We ran r2SCAN+rVV10 on the band of the bend of OH bonded to two Hf (mixed with the W-O stretch of O bonded to W; the highest in wavenumber of 4 such; one mode per cell) at the reacting site after the step O-H* + WF6 → O-WF5* + HF on hydroxylated monoclinic HfO$_{2}$(-111) with terminal and bridging OH densities of 2.3 and 2.3 nm⁻² respectively (cell area 1.3 nm²) (remark: not checked against measurements; the product may have lower forms) and found that its infrared intensity (per cell, field normal to the surface) is 0.9 km/mol.

When a ferroelectric Pca2_1 Hf$_{0.5}$Zr$_{0.5}$O$_{2}$(001) film sandwiched between Mo(110) electrodes under short-circuit conditions (10 cation planes thick, ordered alloy, bcc Mo strained to fit the film, abrupt single-domain model, polarization counted from cubic fluorite, planes counted from the interface that the polarization points away from) is calculated with r2SCAN+rVV10 (remark: not checked against measurements), the mean cation Bader charge in cation plane 1 is 2.45 e, the mean cation Bader charge in cation plane 2 is 2.67 e, the mean cation Bader charge in cation plane 3 is 2.67 e, the mean cation Bader charge in cation plane 4 is 2.67 e, the mean cation Bader charge in cation plane 5 is 2.67 e and the mean cation Bader charge in cation plane 6 is 2.67 e.